At the PBEsol+SOC level, the U-Pd-Sn compound UPd2Sn2 (No. 139) shows a density of states within about 0.4 eV of the Fermi energy of 1.582 states/eV per atom, a maximum site-projected spin moment of 2.034 Bohr magnetons and a largest magnitude of the atomic orbital moment μ$_{L}$ of 3.404 Bohr magnetons.